{"formula": "InGaZnO4 (amorphous)", "case": "In atom (bonded to 6 O at 2.07 to 2.38 Å), non-defective cell, melt-quench realization 8", "xc": "LAK on r2SCAN geometries", "remark": "such values missed their lab check, which had only other elements; a learned potential made the glass", "¹¹⁵In NMR quadrupolar coupling parameter C_Q [MHz]": -247}